[vdW-DF-C09] Co2PtNi [Cmmm, No. 65], -0.75% uniaxial strain along [001]: theoretical band gap = 0.00 eV
[HSE06@PBE] Mg2SO [P4/mmm, No. 123], -0.5% biaxial strain in the (001) plane: theoretical band gap = 4.65 eV
[HSE06@PBE] WMo3S8 [Pmm2], +1% biaxial strain in the (010) plane: theoretical band gap = 1.25 eV
[DFT-LDA] L12 Pt3Mn [Pm-3m]: theoretical band gap = 0.00 eV
[LDA+U] Pb2ZrTiO6 [Cm, No. 8]: theoretical band gap = 2.71 eV
[GGA-PBEsol] AlN [F-43m], +2.25% biaxial strain in the (111) plane: theoretical band gap = 2.99 eV; vs observed: unstrained AlN (zincblende, F-43m): band gap 5.34 eV
[GW (G0W0 from PBE)] h-BN [P63/mmc], started as P63/mmc: theoretical band gap = 4.89 eV; vs observed: band gap 6.4 eV (hexagonal, approximate)
[GGA-PBE] PbCaSn2O6 [P4/mmm, No. 123]: theoretical band gap = 1.24 eV